HSE06+D3 gives Bi4As2S3 (space group P-3m1) a volume of 25.0 Å³/atom.
r²SCAN gives Y2SeS2 (space group P-3m1) a volume of 24.6 Å³/atom.
r²SCAN gives La3AlTiTe7 (space group P63) a volume of 32.2 Å³/atom.
HSE predicts that PN2H (phospham) (space group I212121) has a volume of 9.9 Å³/atom.
r²SCAN gives Zn3FeTi4O12 (space group R3) a volume of 10.3 Å³/atom.
r²SCAN predicts that KAu5Ga8 (space group P-3m1) has a volume of 21.3 Å³/atom.
r²SCAN predicts that Zn2SnSi2As2Se (space group P-4m2) has a volume of 23.3 Å³/atom.
r²SCAN predicts that Na2Sn2O3 (space group I213) has a volume of 16.5 Å³/atom.